{"compound": "ordered Sn0.125Ge0.25Si0.625", "space_group": "No. 25", "method": "r²SCAN", "volume [Å³/atom]": 22.4}
{"compound": "Hf3N7V4", "space_group": "No. 12", "method": "r²SCAN", "density of states within about 0.4 eV of the Fermi level [states/eV per atom]": 0.289, "shear modulus (Hill average) [GPa]": 146.9, "Young's modulus (Hill average) [GPa]": 370.6, "Poisson's ratio (Hill average)": 0.261, "longitudinal speed of sound in a polycrystal [km/s]": 6.834, "transverse speed of sound in a polycrystal [km/s]": 3.884}